Simulation summary

splitting of adsorbed Al(N(CH$_{3}$)$_{2}$)2Cl into surface-bound Al(N(CH$_{3}$)$_{2}$)2 and one chlorine adatom on the aluminum-terminated (110) face of Al$_{3}$Ta | RPBE//rev-vdW-DF2 (remark: this method puts whole depositions too far uphill) | ΔE$_{rxn}$ (species adsorbed separately) 0.43 eV
decomposition of chemisorbed or physisorbed CH$_{3}$CH to surface-bound CH$_{2}$CH and H on N/Ti-terminated TiN(100) | rev-vdW-DF2 (remark: not checked against measurements) | ΔE$_{rxn}$ (species adsorbed separately) 0.55 eV
CH$_{3}$NCH$_{2}$* → CH$_{3}$NCH* + H* on Cu(111) | optB88-vdW//rev-vdW-DF2 (remark: not checked against measurements) | ΔE$_{rxn}$ (species adsorbed separately) 0.46 eV
amorphous SiO$_{2}$ with 4.1 OH/nm², reaction APTES → C9H22NO3Si* + H* (by N-H scission, opening one of the surface's Si-O bonds; APTES = (3-aminopropyl)triethoxysilane), 1.45 nm² cell | ωB97M-V//r²SCAN+rVV10 (remark: not checked against measurements; one patch of a glass that a learned potential made; the slab has a lower form) | ΔE$_{rxn}$ (separated reactants → adsorbed products) -1.44 eV